When a Ga atom (neighbours O at 1.79, 1.85, 1.86 and 1.94 Å; nearest metal Zn at 2.76 Å; 1.73 Å from the defect) at an O vacancy (charge +2; the missing O was bonded to 2 In and 1 Ga; nearest metals Ga at 1.7 Å, In at 2.5 Å, In at 2.7 Å, Zn at 3.1 Å and In at 3.4 Å) in low-density a-InGaZnO4 model with ρ = 4.75 g·cm⁻³ is calculated with HSE06 on r2SCAN geometries (remark: such values missed their lab check; a learned potential made the glass), the C_Q(⁷¹Ga) is 25.5 MHz and the asymmetry parameter of the nuclear quadrupole interaction is 0.47.